Calculated properties

## tetragonal (P42/nmc) Hf0.5Zr0.5O2 with C on 3.12% of the anion sites and compensating vacancies on 3.12% of the O sites, stress-free, one quasi-random Hf16Zr16C2O60 cell
r²SCAN+rVV10 results
CN_eff(Hf): 6.6
average bond length lav of Hf: 2.138 angstrom
CN_eff(Zr): 6.8
average bond length lav of Zr: 2.172 angstrom
CN_eff(O): 3.4
average bond length lav of O: 2.154 angstrom

## clean (101) face of TiO₂ in the anatase structure, surface Ti atom (bonded to 5 O, and to O of the adsorbate; 0.7 Å below the adsorbate-free surface's top heavy atom) beside intact adsorbed hexafluoroacetylacetone (enol), coverage 0.86 per nm²
r²SCAN ΔSCF on r²SCAN+rVV10 geometries results
remark: its lab check passed, but had no case like this; its calibration, in a metal, may not carry over; at best metastable, as a reacted form is lower; less sure, as electrons probably drifted into a level that the hole pulls down; less sure for a transition metal in a compound
Ti 2p3/2 binding energy (referenced to the vacuum level of the adsorbate-free surface, calibrated to one measured line): 463.36 eV

## gas-phase dissociation MnCp(C2H4)(CO)2 → Mn(C2H4)(CO)2 + Cp
B2GP-PLYP-D3(BJ)//ωB97X-D3(BJ) results
remark: not checked against measurements; the double hybrid and the other functionals disagree; spin-contaminated
bond dissociation energy (BDE) at 0 K: 5.15 eV

## HfAl₂O₅ in non-crystalline form, reaction Hf-O + H2 → Hf-H + H-O of one molecule with one Hf-O bond, at one 2 Å bond picked as typical, with the attacked Hf bonded to 7 O, and the leaving O to 1 Al and 2 Hf at angles of 103° and 121° to the bond, at the transition state
r²SCAN+rVV10 results
remark: a learned potential made the glass; the attacked bond doesn't fully break
imaginary frequency ν‡ with the rest of the glass network frozen: 491 cm⁻¹
distance of the departing oxygen atom from the attacked hafnium atom: 2.15 angstrom
Hf(attacked)–H(attacking, from the molecule) distance: 2.07 angstrom
interatomic distance between the reacting molecule's attacking H and the migrating H: 1.16 angstrom
distance between the leaving O and the transferred H: 1.12 angstrom

## C [Fd3̄m], (311) facet, 18.2 Å slab, relaxed in the 1×1 cell, cut between atomic planes 0.80 Å apart, for the outermost C atom
r2SCAN results
outward relaxation relative to the bulk-terminated position: -0.11 angstrom
in-plane shift Δr∥ from the bulk lattice site: 0.11 angstrom
q_Bader: 0.00 e
closest C–C separation: 1.341 angstrom

## am-In₂O₃, O atom (bonded to 4 In; 3.48 Å from the defect) at interstitial H (charge -1; as a hydroxyl; nearest metals In at 2.4 Å, In at 2.6 Å, In at 2.6 Å, In at 2.9 Å and In at 2.9 Å)
HSE06 on r²SCAN geometries results
remark: such values missed their lab check; a learned potential made the glass; it may ionize in a larger cell; metals trap two of the electrons, and in HSE06 such forms are almost never as stable as charge +1; includes a lasting rearrangement of the glass
¹⁷O quadrupole coupling C_Q (eQV_zz/h): 2.68 MHz

## amorphous phase of InGaZnO₄ (3 K/ps quench), Zn atom (neighbours O at 1.91, 1.95 and 2.01 Å; nearest metal Zn at 2.84 Å; 1.88 Å from the defect) at an O vacancy with one H 2.8 Å away (charge 0; as H on metal; the missing O was bonded to 1 Ga and 3 Zn; the metals nearest to the vacant site are Zn at 1.9 Å, In at 2.2 Å, Zn at 2.6 Å, Zn at 2.7 Å and Zn at 3.1 Å)
HSE06 on r²SCAN geometries results
remark: a learned potential made the glass; it may ionize in a larger cell; this form is never the stable one in HSE06
integrated s spin density within the atom's PAW sphere: 0.052 electrons
spin-up minus spin-down p occupancy of the atom's PAW sphere: 0.041 electrons
d spin density integrated over the atom's PAW sphere: 0.000 electrons

## monoclinic ZrO₂, complex formed by a vacant oxygen site and a hafnium-for-zirconium substitution, charge +2, on the O site with 3 Zr at 2.05 to 2.16 Å, atom: Zr with 6 O at 2.04 to 2.22 Å, 2.3 Å from the defect
r2SCAN results
ground-state Bader charge of Zr: 2.60 e
change in Zr Bader charge relative to the perfect crystal: -0.06 e

## rhombohedral AlLaO₃ [R3̄c], migration of the bromine interstitial, path: the lowest for long-range travel, charge +1
r2SCAN results
remark: rough, as the host's stress is far from linear; a rival form or path lies close; an unconfirmed saddle; depends on the cell's size; not checked against measurements
activation energy for migration under hydrostatic strain, volume change -1.5%: 1.563 eV
activation energy for migration under hydrostatic strain, volume change +1.5%: 1.570 eV
migration energy at +2% biaxial strain in the (001) plane: 1.813 eV
activation energy for migration in the most favorable orientation, uniaxially stressed along [100] to -1% strain: 1.580 eV

## Ir(CH₂CHCH₂)(CO)₃* dissociation to Ir(CH₂CHCH₂)(CO)₂* + CO* on CO-precovered Ir(211) (7.7 CO nm⁻²), 1.82 nm² cell
harmonic transition-state theory on r²SCAN+rVV10//rev-vdW-DF2 results
remark: the same calculation in rev-vdW-DF2 missed its lab check on clean surfaces' barriers; an adsorbed state may be short-lived; it may split as it lands; may be too fast, as any rise to the separated fragments isn't counted
log10 kf(200 °C) in s⁻¹: 12.3
log10 kf(300 °C) in s⁻¹: 12.4
log10 kf(400 °C) in s⁻¹: 12.5

## aqueous-phase hydrolysis of the Ge-O linkage by H₃O⁺ in the Ge(OGeH₃)₂(OH)-OGeH₃ cluster representing GeO₂, 3 further explicit waters, etchant at 1 mol/L, associative path
ωB97M-V/SMD//B3LYP-D4 results
remark: this method missed its lab check; probably too high, as the hydronium must stay beside the bond
G_rel of the 3rd TS (Ge-O bond-breaking step, T = 25 °C, zero at isolated reactants): 45.0 kJ mol⁻¹
ΔG(separated reactants → product complex) at 25 °C: 26.0 kJ mol⁻¹

## transition state of the gas-phase protolysis Ni(CH2CHCH2)Cp + (CH3)3CNH2 → Ni((CH3)3CNH)Cp + CH3CHCH2, singlet path
ωB97X-D3(BJ) results
imaginary frequency magnitude: 1318 cm⁻¹
total Hirshfeld charge of the reactant 1 fragment: -0.02 e